amorphous In-Ga-Zn-O (In:Ga:Zn = 10:1:1), hydroxyl's O at interstitial H (charge -1; with two electrons trapped on metals)
functional: LAK on r2SCAN geometries
remark: such values missed their lab check; a learned potential made the glass; most sites may ionize in a larger cell; some sites aren't minima in HSE06; most sites include a lasting rearrangement of the glass; most sites are probably less stable than at charge +1
mean absolute nuclear quadrupole coupling constant C_Q of oxygen-17 across 30 sites: 5.82 MHz
smallest absolute ¹⁷O NQCC (C_Q) of 30 oxygen sites: 4.21 MHz
unsigned ¹⁷O QCC (C_Q), max. over 30 sites: 7.35 MHz
1σ width of the distribution of oxygen-17 quadrupolar coupling (C_Q) magnitudes over 30 sites: 0.80 MHz
average absolute quadrupolar coupling constant C_Q of O-17, 7 sites bonded to 2 In: 5.82 MHz
mean magnitude of the ¹⁷O quadrupolar coupling constant C_Q over the 3 sites coordinated by 2 In and 1 Ga: 5.79 MHz

amorphous In-Ga-Zn-O (In:Ga:Zn = 1:1:4), hydroxyl's O at interstitial H (charge -1; with two electrons trapped on metals)
functional: HSE06 on r2SCAN geometries
remark: such values missed their lab check; a learned potential made the glass; most sites may ionize in a larger cell; some sites aren't minima in HSE06; some sites include a lasting rearrangement of the glass; most sites are probably less stable than at charge +1
mean absolute nuclear quadrupole coupling constant C_Q of oxygen-17 across 26 sites: 5.39 MHz
smallest absolute ¹⁷O NQCC (C_Q) of 26 oxygen sites: 2.72 MHz
unsigned ¹⁷O QCC (C_Q), max. over 26 sites: 7.75 MHz
1σ width of the distribution of oxygen-17 quadrupolar coupling (C_Q) magnitudes over 26 sites: 1.22 MHz
mean magnitude of the ¹⁷O quadrupolar coupling constant C_Q over the 5 sites coordinated by 1 Ga and 2 Zn: 5.36 MHz
mean magnitude of the ¹⁷O quadrupolar coupling constant C_Q over the 3 sites coordinated by 1 In and 1 Zn: 6.19 MHz

amorphous In-Ga-Zn-O (In:Ga:Zn = 2:1:3), hydroxyl's O at an O vacancy holding two H (charge +2)
functional: r²SCAN
remark: such values missed their lab check; a learned potential made the glass; some sites include a lasting rearrangement of the glass
mean absolute nuclear quadrupole coupling constant C_Q of oxygen-17 across 7 sites: 4.94 MHz
smallest absolute ¹⁷O NQCC (C_Q) of 7 oxygen sites: 3.62 MHz
unsigned ¹⁷O QCC (C_Q), max. over 7 sites: 7.15 MHz
1σ width of the distribution of oxygen-17 quadrupolar coupling (C_Q) magnitudes over 7 sites: 1.42 MHz

amorphous In-Ga-Zn-O (In:Ga:Zn = 5:1:6), hydroxyl's O at an O vacancy holding two H (charge +2)
functional: LAK on r2SCAN geometries
remark: such values missed their lab check; a learned potential made the glass; some sites include a lasting rearrangement of the glass
mean absolute nuclear quadrupole coupling constant C_Q of oxygen-17 across 7 sites: 4.73 MHz
smallest absolute ¹⁷O NQCC (C_Q) of 7 oxygen sites: 3.04 MHz
unsigned ¹⁷O QCC (C_Q), max. over 7 sites: 6.65 MHz
1σ width of the distribution of oxygen-17 quadrupolar coupling (C_Q) magnitudes over 7 sites: 1.38 MHz

amorphous InGaZnO4 quenched at 270 K/ps, O atom (of those within 4 Å) whose 1s level changes most at an O vacancy (charge +2)
functional: LAK on r2SCAN geometries
remark: such values missed their lab check; a learned potential made the glass; some sites aren't minima in HSE06; some sites include a lasting rearrangement of the glass
mean absolute nuclear quadrupole coupling constant C_Q of oxygen-17 across 34 sites: 3.74 MHz
smallest absolute ¹⁷O NQCC (C_Q) of 34 oxygen sites: 0.80 MHz
unsigned ¹⁷O QCC (C_Q), max. over 34 sites: 6.80 MHz
1σ width of the distribution of oxygen-17 quadrupolar coupling (C_Q) magnitudes over 34 sites: 1.64 MHz

amorphous In-Ga-Zn-O (In:Ga:Zn = 2:3:1), O atom (of those within 4 Å) whose 1s level changes most at an O vacancy holding one H (charge -1; with two electrons trapped on metals)
functional: r²SCAN
remark: such values missed their lab check; a learned potential made the glass; some sites may ionize in a larger cell; some sites aren't minima in HSE06; some sites include a lasting rearrangement of the glass; most sites are probably less stable than at charge +1
magnitude of the ¹⁷O quadrupole coupling constant C_Q (e²qQ/h), mean of 6 sites bonded to 2 In, 1 Ga and 1 Zn: 2.66 MHz
mean magnitude of the ¹⁷O quadrupolar coupling constant C_Q over the 3 sites coordinated by 1 In and 2 Ga: 5.57 MHz
magnitude of the ¹⁷O quadrupole coupling constant C_Q (e²qQ/h), mean of 3 sites bonded to 1 In, 1 Ga and 1 Zn: 3.94 MHz